Calculations on trigonal Ca2VO3 in P-3m1 with r2SCAN+rVV10 yield a max. atomic moment of 2.14 Bohr magnetons, a magnetization of 0.00 T and an E(lowest non-FM order) − E(FM) of -144 meV per magnetic atom. With r2SCAN, we obtain for inverse spinel Zn2SnO4 in P4322 an average volume per atom of 11.6 Å^3/atom. With r2SCAN, we obtain for calciotantite (CaTa4O11) a ρ of 7.58 g/cm3, an energy relative to competing phases of -13 meV per atom and a crystal binding energy relative to isolated atoms of 7.29 eV/atom. As measured, it has a density of 7.6 g/cm³ (X-ray density). With r2SCAN, we obtain for hexagonal BaGaGe in P-6m2 a net magnetization of 0.00 μ_B/atom.